1. single Sb adatom at a square-microfacet (A-type) step on the Ir(111) surface: RPBE energy at the lower step edge relative to the terrace -0.875 eV
2. single Au adatom at a close-packed step of fcc Co(100): r2SCAN+rVV10 energy at the lower step edge relative to the terrace -0.479 eV
3. single Nb adatom at a square-microfacet (A-type) step on the Cu(111) surface: RPBE (remark: the adatom is metastable, as it's lower once it enters or rearranges the surface) energy at the lower step edge relative to the terrace -0.904 eV
4. isolated Ag adatom at the B-type step (triangular microfacet) on Ti(0001): RPBE energy at the lower step edge relative to the terrace -0.173 eV